Formula  Symmetry  Case  Theory  Remark  Result
TaNb5Sb2  P-4m2  (001) surface, ending in Nb over Nb2Sb and, on the other side, ending in Nb2Sb over Ta  r²SCAN  -  mean surface excess energy per unit area 2.20 J/m²; mean direction-averaged surface stress (tensile positive) 2.5 N/m
Bi2Se3  C2/m  Bi on Se's site, site 4i at 0.43 0 0.14  r²SCAN+rVV10 with HSE06 band edges  -  ε(+1/0) − E$_v$ 0.84 eV; E$_c$ − ε(+1/0) 0.00 eV
C$_5$H$_9$Cl$_5$MoNO$_2$(001)  P2$_1$  terminated by Cl (out of HCl), with H (out of HCl) and C beneath, from the bulk band edges  r²SCAN+rVV10  -  VBM depth below vacuum 5.64 eV
Mg2NF  I41/amd  O on F's site  r²SCAN with HSE06 band edges  further charges may be stable  emission FWHM at room temperature for electron capture in charge state 0 0.63 eV